With r2SCAN meta-GGA, we obtain for PbTi3O [Cmcm] a maximum local moment m_max of 0.45 Bohr magnetons, a volume magnetization μ0M of 0.00 T, a magnitude of the spin polarization at the Fermi level of 0.00 % and a magnetic energy difference ΔE = E_other − EFM (lowest-energy other order) of -10 meV per magnetic atom. Calculations on Y2CSe [R-3m] with Boltzmann equation in r2SCAN (remark: without scattering by electrons) yield a r2SCAN Boltzmann-transport lattice thermal conductivity anisotropy (highest/lowest direction) at room temperature of 1.03, a r2SCAN BTE phonon thermal conductivity κph in the direction of poorest heat conduction at room temperature of 9.49 W/(m·K) and a directionally averaged lattice thermal conductivity κL at room temperature from the r2SCAN phonon BTE of 9.59 W/(m·K). With G0W0 from r2SCAN, we obtain for SrCu5P3 [Cmcm] a G0W0 quasiparticle lifetime of electrons 2 eV above the Fermi level of 15.4 fs, an electron inelastic mean free path λ at 2 eV in the G0W0 approximation of 6.2 nm, an electron inelastic mean free path λ at 5 eV in the G0W0 approximation of 1.4 nm, a quasihole lifetime at 2 eV from one-shot GW of 5.6 fs and a hole λ_inel (2 eV, G₀W₀) of 1.2 nm. Calculations on AlNbIr2 [P4/mmm] with r2SCAN meta-GGA yield a volumetric mass density of 14.30 g cm⁻³, an energy above the convex hull of competing phases of -19 meV per atom, an atomization energy per atom of 6.94 eV per atom and a DOS(EF) of 0.42 per eV per atom. Calculations on Sr5As3Cl [P6_3/mcm] with strained cells' levels (r2SCAN, without spin-orbit coupling) yield a deformation potential E_def of the valence band of 1.7 eV. With r2SCAN meta-GGA, we obtain for the (13-1) surface of V5C2 [C2/m] a surface energy of 3.0 J m⁻². Calculations on Fe4Bi3GdO12 [Pm] with r2SCAN meta-GGA (remark: the magnetic order is undecided) yield a net magnetic moment μ of 0.3 μB per atom. With r2SCAN+rVV10, we obtain for the (111) surface of Zr3In [P4/mmm] a surface energy of 1.8 J m⁻². With r2SCAN meta-GGA, we obtain for the (11-20) Al5Co2 surface [P6_3/mmc] (non-spin-polarized) a surface energy of 1.7 J m⁻². Calculations on AlAgTeS [Cc] with r2SCAN+rVV10 yield an E_f of -0.6 eV per atom. With r2SCAN with the gap of HSE06, with independent particles, we obtain for Co3Cd2O8 [C2/m] an imaginary refractive index k of the film at 193 nm of 1.64 and a Re(ñ) of the film at 193 nm of 1.91. With AMSET without the carriers' screening of phonons (r2SCAN's bands fitted to HSE06's, with spin-orbit coupling), we obtain for Sr8P5I [I-4] a hole mobility at 600 K (AMSET) of 6 cm²/Vs, a maximum p-type power factor at 600 K from AMSET of 4.0 μW/(cm K²), an AMSET thermopower at 600 K for 10¹⁹ cm⁻³ hole doping of 401 μV K⁻¹, a maximum p-type thermoelectric figure of merit at 600 K (assumed κL) of 0.21, an AMSET hole mobility along the second-best axis at 600 K of 6 cm²/Vs and a 1/τ_POP (holes, pure crystal, 600 K) of 274.8 per ps. Calculations on ordered Mg0.25Hg0.75S [P-43m] with r2SCAN+rVV10, averaged at 300 K yield a ⟨mh*⟩ of 0.93 m0. Calculations on Ta6O [C2/m] with r2SCAN meta-GGA yield a volumetric mass density of 16.05 g cm⁻³, an energy above the convex hull of competing phases of 7 meV per atom and a DOS(EF) of 0.52 per eV per atom. Calculations on RhFeLaSi2 [P4/nmm] (non-spin-polarized) with r2SCAN meta-GGA yield an E_f of -0.8 eV per atom. With r2SCAN+rVV10, we obtain for the (101) surface of Li2BeI4 [I-42m] a VBM depth below vacuum of 6.6 eV.